Calculated properties

[rVV10] TaNbI6Br2 (C2): GH = 9.72 GPa, Young's modulus E in the Hill approximation = 25.07 GPa, maximum zone-centre vibrational frequency of the computational cell = 239.3 1/cm, TaI3Br–NbI3Br mixing energy (C2/m endmembers as reference) = -2.018 meV per atom, Hill-averaged Poisson ratio = 0.290
[PET-OMAD-S+D3(BJ) (machine-learned potential)] MgLi2SiSTe3 (Cm): GH = 10.99 GPa, Young's modulus E in the Hill approximation = 29.90 GPa, maximum zone-centre vibrational frequency of the computational cell = 477.6 1/cm, Hill-averaged Poisson ratio = 0.360, aggregate compressional wave velocity VP = 3.577 km/s, transverse wave speed cT in a polycrystalline solid = 1.671 km/s
[EAM (force field)] PdCu3Au (Cm): GH = 28.16 GPa, Young's modulus E in the Hill approximation = 78.69 GPa, maximum zone-centre vibrational frequency of the computational cell = 207.5 1/cm, PdCu4–PdAu4 mixing energy (I4/m endmembers as reference) = -63.40 meV per atom, Hill-averaged Poisson ratio = 0.397, aggregate compressional wave velocity VP = 3.703 km/s
[HSE06] Ag2Al2TeSe3 (Fmm2): GH = 18.56 GPa, Young's modulus E in the Hill approximation = 49.82 GPa, AgAlSe2–AgAlTe2 mixing energy (P-4m2 endmembers as reference) = 9.456 meV per atom, Hill-averaged Poisson ratio = 0.342, aggregate compressional wave velocity VP = 3.917 km/s, transverse wave speed cT in a polycrystalline solid = 1.918 km/s
[PBEsol] In4NP2As (Cm): GH = 30.35 GPa, Young's modulus E in the Hill approximation = 79.87 GPa, Hill-averaged Poisson ratio = 0.316, HV (empirical estimate) = 4.584 GPa, aggregate compressional wave velocity VP = 4.541 km/s, transverse wave speed cT in a polycrystalline solid = 2.357 km/s
[MACE-MPA-0 (machine-learned potential)] Au5CuBi4 (I4): GH = 12.94 GPa, Young's modulus E in the Hill approximation = 36.70 GPa, elastic stiffness constant C11 = 98.60 GPa, elastic stiffness constant C12 = 65.32 GPa, elastic stiffness constant C13 = 58.36 GPa, elastic stiffness constant C33 = 108.7 GPa
[MACE-MPA-0 (machine-learned potential)] Ca2Cu3AlGe4 (P-4m2): GH = 34.82 GPa, Young's modulus E in the Hill approximation = 90.29 GPa, elastic stiffness constant C11 = 117.0 GPa, elastic stiffness constant C12 = 40.62 GPa, elastic stiffness constant C13 = 55.80 GPa, elastic stiffness constant C33 = 131.6 GPa
[HSE06] Ba2LaTaO6 (C2/m): GH = 47.91 GPa, Young's modulus E in the Hill approximation = 128.3 GPa, Hill-averaged Poisson ratio = 0.339, aggregate compressional wave velocity VP = 5.248 km/s, transverse wave speed cT in a polycrystalline solid = 2.591 km/s, Debye temperature derived from elastic moduli = 343.2 K
[PET-MAD-S 1.6+D3(BJ) (machine-learned potential)] Zn2Si2PSb2As (C2): GH = 38.64 GPa, Young's modulus E in the Hill approximation = 96.87 GPa, maximum zone-centre vibrational frequency of the computational cell = 426.6 1/cm, Zn2Si2PAs3–Zn2Si2PSb3 mixing energy (C2 endmembers as reference) = 31.87 meV per atom, Hill-averaged Poisson ratio = 0.254, aggregate compressional wave velocity VP = 4.943 km/s
[PET-MAD-S 1.6+D3(BJ) (machine-learned potential)] SrBiSe2F (P4/nmm) (remark: doubtful: the cell is unstable against strain in DFT): GH = 18.63 GPa, Young's modulus E in the Hill approximation = 49.76 GPa, elastic stiffness constant C11 = 95.04 GPa, elastic stiffness constant C12 = 45.88 GPa, elastic stiffness constant C13 = 34.65 GPa, elastic stiffness constant C33 = 55.67 GPa
[r2SCAN] CaY2O4 (Fd-3m): GH = 49.20 GPa, Young's modulus E in the Hill approximation = 129.9 GPa, elastic stiffness constant C11 = 166.6 GPa, elastic stiffness constant C12 = 97.84 GPa, elastic stiffness constant C44 = 62.58 GPa, Hill-averaged Poisson ratio = 0.321
[PBEsol+D3] TlAlSe2 (I4/mcm): GH = 19.62 GPa, Young's modulus E in the Hill approximation = 50.03 GPa, elastic stiffness constant C11 = 56.45 GPa, elastic stiffness constant C12 = 22.41 GPa, elastic stiffness constant C13 = 20.87 GPa, elastic stiffness constant C33 = 102.6 GPa
[PET-OMAD-S (machine-learned potential)] TiV3 (Cmcm): GH = 31.35 GPa, Young's modulus E in the Hill approximation = 87.75 GPa, Hill-averaged Poisson ratio = 0.399, aggregate compressional wave velocity VP = 5.558 km/s, transverse wave speed cT in a polycrystalline solid = 2.276 km/s, Debye temperature derived from elastic moduli = 320.0 K
[PET-OMat-S+D3(BJ) (machine-learned potential)] Hf4Se7S (Pm): GH = 19.04 GPa, Young's modulus E in the Hill approximation = 47.64 GPa, maximum zone-centre vibrational frequency of the computational cell = 290.8 1/cm, HfS2–HfSe2 mixing energy (R-3m endmembers as reference) = 1.742 meV per atom, Hill-averaged Poisson ratio = 0.251
[PET-MAD-S 1.6 (machine-learned potential)] TiNb5 (Cmmm): GH = 15.58 GPa, Young's modulus E in the Hill approximation = 44.77 GPa, Hill-averaged Poisson ratio = 0.436, aggregate compressional wave velocity VP = 4.191 km/s, transverse wave speed cT in a polycrystalline solid = 1.408 km/s, Debye temperature derived from elastic moduli = 181.8 K
[PBEsol+D3(BJ)] Ga3AlN3P (R3m): GH = 77.90 GPa, Young's modulus E in the Hill approximation = 201.4 GPa, elastic stiffness constant C11 = 287.1 GPa, elastic stiffness constant C12 = 109.2 GPa
[MACE-MPA-0 (machine-learned potential)] Bi2YInO6 (Pc): GH = 39.45 GPa, Young's modulus E in the Hill approximation = 100.8 GPa, maximum zone-centre vibrational frequency of the computational cell = 526.5 1/cm, BiInO3–BiYO3 mixing energy (Pna21 endmembers as reference) = 8.183 meV per atom, Hill-averaged Poisson ratio = 0.278, aggregate compressional wave velocity VP = 4.045 km/s
[SevenNet-l3i5 (machine-learned potential)] Ba2InO4 (I4/mmm): GH = 36.66 GPa, Young's modulus E in the Hill approximation = 95.93 GPa, elastic stiffness constant C11 = 134.9 GPa, elastic stiffness constant C12 = 49.16 GPa, elastic stiffness constant C13 = 59.48 GPa, elastic stiffness constant C33 = 147.6 GPa
[SevenNet-l3i5 (machine-learned potential)] Nb3W3Ga2 (R32): GH = 66.03 GPa, Young's modulus E in the Hill approximation = 178.4 GPa, maximum zone-centre vibrational frequency of the computational cell = 239.5 1/cm, W3Ga–Nb3Ga mixing energy (Pm-3n endmembers as reference) = -89.89 meV per atom, Hill-averaged Poisson ratio = 0.351, aggregate compressional wave velocity VP = 4.869 km/s
[PET-OMat-S (machine-learned potential)] V2CrCo (P4/mmm): GH = 69.68 GPa, Young's modulus E in the Hill approximation = 187.4 GPa, elastic stiffness constant C11 = 308.8 GPa, elastic stiffness constant C12 = 157.3 GPa, elastic stiffness constant C13 = 139.1 GPa, elastic stiffness constant C33 = 325.8 GPa
[PBEsol] In3Ga3PSb5 (Cm): GH = 26.50 GPa, Young's modulus E in the Hill approximation = 67.58 GPa, Hill-averaged Poisson ratio = 0.275, HV (empirical estimate) = 4.002 GPa
[PET-MAD-S 1.6 (machine-learned potential)] Mo3PtSe4Te4 (R3m): GH = 30.91 GPa, Young's modulus E in the Hill approximation = 79.64 GPa, elastic stiffness constant C11 = 110.9 GPa, elastic stiffness constant C12 = 41.56 GPa, elastic stiffness constant C13 = 38.43 GPa, elastic stiffness constant C33 = 105.9 GPa
[MACE-MPA-0 (machine-learned potential)] NbW3 (Immm): GH = 126.7 GPa, Young's modulus E in the Hill approximation = 336.9 GPa, maximum zone-centre vibrational frequency of the computational cell = 245.0 1/cm, Hill-averaged Poisson ratio = 0.329, aggregate compressional wave velocity VP = 5.543 km/s, transverse wave speed cT in a polycrystalline solid = 2.797 km/s
[SevenNet-0+D3(BJ) (machine-learned potential)] ZnAl2O4 (zinc aluminate) (Cmcm): GH = 67.54 GPa, Young's modulus E in the Hill approximation = 182.9 GPa, maximum zone-centre vibrational frequency of the computational cell = 718.5 1/cm, Hill-averaged Poisson ratio = 0.354, aggregate compressional wave velocity VP = 7.778 km/s, transverse wave speed cT in a polycrystalline solid = 3.697 km/s [measured: ZnAl2O4 (gahnite, Fd-3m): shear modulus = 95.1 GPa (Voigt-Reuss-Hill average, Brillouin scattering); ZnAl2O4 (spinel, Fd-3m): Young's modulus = 242 GPa (ceramic, fully dense)]
[PET-MAD-S 1.6 (machine-learned potential)] Ca3Mg2Al7 (C2/m): GH = 34.06 GPa, Young's modulus E in the Hill approximation = 84.33 GPa, Hill-averaged Poisson ratio = 0.238, aggregate compressional wave velocity VP = 6.554 km/s, transverse wave speed cT in a polycrystalline solid = 3.844 km/s, Debye temperature derived from elastic moduli = 456.5 K
[HSE06] Ga3AlP2As2 (Fmm2): GH = 51.00 GPa, Young's modulus E in the Hill approximation = 126.8 GPa, Hill-averaged Poisson ratio = 0.243, HV (empirical estimate) = 7.700 GPa, aggregate compressional wave velocity VP = 5.900 km/s, transverse wave speed cT in a polycrystalline solid = 3.437 km/s
[PBEsol] K2HgGeSe4 (I-42m): GH = 11.05 GPa, Young's modulus E in the Hill approximation = 28.58 GPa, elastic stiffness constant C11 = 38.54 GPa, elastic stiffness constant C12 = 13.90 GPa, elastic stiffness constant C13 = 9.60 GPa
[MACE-MPA-0 (machine-learned potential)] YScPd (Pnma): GH = 21.58 GPa, Young's modulus E in the Hill approximation = 58.63 GPa, Hill-averaged Poisson ratio = 0.358, aggregate compressional wave velocity VP = 4.131 km/s, transverse wave speed cT in a polycrystalline solid = 1.942 km/s, Debye temperature derived from elastic moduli = 228.0 K
[PBEsol] Cd7HgSe7Te (P3m1): GH = 14.21 GPa, Young's modulus E in the Hill approximation = 38.94 GPa, elastic stiffness constant C11 = 69.82 GPa, elastic stiffness constant C12 = 43.23 GPa, elastic stiffness constant C13 = 35.88 GPa
[MACE-MPA-0 (machine-learned potential)] ScMnSi (P4/nmm): GH = 59.23 GPa, Young's modulus E in the Hill approximation = 148.3 GPa, elastic stiffness constant C11 = 144.0 GPa, elastic stiffness constant C12 = 86.02 GPa, elastic stiffness constant C13 = 66.68 GPa, elastic stiffness constant C33 = 169.3 GPa
[PET-OMAD-S (machine-learned potential)] AgZnGaSe3 (P1): GH = 21.42 GPa, Young's modulus E in the Hill approximation = 57.27 GPa, Hill-averaged Poisson ratio = 0.337, aggregate compressional wave velocity VP = 3.942 km/s, transverse wave speed cT in a polycrystalline solid = 1.954 km/s, Debye temperature derived from elastic moduli = 227.4 K
[SevenNet-l3i5 (machine-learned potential)] SrSnS2 (Pmn2_1): GH = 20.48 GPa, Young's modulus E in the Hill approximation = 52.88 GPa, Hill-averaged Poisson ratio = 0.291, aggregate compressional wave velocity VP = 4.095 km/s, transverse wave speed cT in a polycrystalline solid = 2.224 km/s, Debye temperature derived from elastic moduli = 245.9 K